| Crystal | Case | Method | Remark | Result |
|---|---|---|---|---|
| amorphous InGaZnO_x (In/Ga/Zn molar ratio 2/1/2) | In atom (bonded to 4 O and 1 H; to 5 O without the defect; 2.06 Å from the defect) at interstitial H (charge -1; as H on metal; nearest metals Zn at 1.6 Å, In at 2.1 Å, Zn at 2.5 Å, Ga at 2.5 Å and Zn at 3.2 Å) | LAK on r2SCAN geometries | such values missed their lab check, which had only other elements; a learned potential made the glass; usually not the lowest form at this charge; includes a lasting rearrangement of the glass | QCC C_Q for In-115 -184 MHz |
| amorphous InGaZnO_x (In/Ga/Zn molar ratio 3/1/1) | In atom (bonded to 5 O; to 6 O without the defect; 2.76 Å from the defect) at interstitial H (charge +1; as a hydroxyl; nearest metals Zn at 2.5 Å, In at 2.7 Å, Zn at 2.7 Å, In at 2.8 Å and Zn at 2.8 Å) | HSE06 on r2SCAN geometries | such values missed their lab check, which had only other elements; a learned potential made the glass | QCC C_Q for In-115 -165 MHz |
| amorphous In-Ga-Zn oxide (In:Ga:Zn = 5:1:3) | In atom (bonded to 6 O; 3.04 Å from the defect) at an O vacancy holding two H (charge +2; as one H on metal and a hydroxyl; the missing O was bonded to 3 In and 1 Zn; nearest metals In at 2.1 Å, In at 2.1 Å, In at 2.6 Å, Zn at 2.7 Å and In at 3.6 Å) | r2SCAN | such values missed their lab check, which had only other elements; a learned potential made the glass; includes a lasting rearrangement of the glass | QCC C_Q for In-115 -231 MHz; EFG asymmetry parameter η 0.52 |
| amorphous InGaZnO_x (In/Ga/Zn molar ratio 3/1/2) | In atom (bonded to 5 O; 3.78 Å from the defect) at an O vacancy (charge 0; the missing O was bonded to 1 In and 3 Zn; nearest metals In at 1.7 Å, Zn at 2.0 Å, Zn at 2.3 Å, Zn at 2.5 Å and Zn at 3.4 Å) | LAK on r2SCAN geometries | such values missed their lab check, which had only other elements; a learned potential made the glass; it may ionize in a larger cell | QCC C_Q for In-115 163 MHz |